Computed values

With transition-state theory on r²SCAN+rVV10, we obtain for the reaction Ti(NMe2)4 → Ti(NMe2)3* + NMe2* (Ti(NMe2)4 = tetrakis(dimethylamido)titanium) at a full inhibitor layer of butanethiol (bound by BuSH → C4H9S* + ½ H2; 5.7 per nm²) on bare Ru(0001) slab (lateral cell area 1.57 nm², under 10 Pa of gas) (remark: not checked against measurements; a surface atom is drawn up, over an unknown barrier; from a constrained structure, not a true saddle; the final products' energy is unknown; the top may be a constrained point on the way into the layer; with estimated vibrations) a log10 of the net rate per site in s⁻¹ at 150 °C, ignoring competing reactions of -89.6, a log10 of the net rate per site in s⁻¹ at 250 °C, ignoring competing reactions of -73.8 and a log10 of the net rate per site in s⁻¹ at 350 °C, ignoring competing reactions of -63.0.
With rev-vdW-DF2, we obtain for outward diffusion of C at the Ir(111) surface (1.7 C atoms/nm², from its most stable site up to 2.15 Å deep to that on the surface) an overall activation barrier E_a (not ZPE-corrected) of 0.41 eV, a zero-point vibrational energy (ZPVE) correction to the barrier height of -0.01 eV and a pre-exponential factor at 300 °C of 7e+12 s⁻¹.
With ωB97M-V/SMD//B3LYP-D4, we obtain for H3O⁺-promoted acid hydrolysis of the Si-Br bond of the halogen-etched Si model cluster Si(SiH3)3-Br in water (explicit solvation by 3 further H2O, 1 mol dm⁻³ etchant, by an associative mechanism) (remark: this method missed its lab check; no saddle was found, so a constrained structure stands in for it; probably too high, as the hydronium must stay beside the bond) an electronic energy ΔE of the first TS (formation of the silicon-oxygen bond) with the isolated reactants as zero of -3.7 kJ mol⁻¹ and a ΔE(TS2, Si–Br cleavage + H transfer) vs. separated reactants of 29.0 kJ mol⁻¹.
Calculations on a W atom (bonded to 6 F, and to O of the surface) of intact adsorbed WF6 on Mo(110), with half a layer of O in threefold hollows (2×1) (coverage 0.89 per nm²) with r²SCAN+rVV10 yield a minimum bond distance r_min(W–F) of 1.84 Å, a d_max(W–F) of 2.08 Å, a W–O bond length to the surface of 1.97 Å and a height above the topmost non-hydrogen atom of the adsorbate-free surface of 2.0 Å.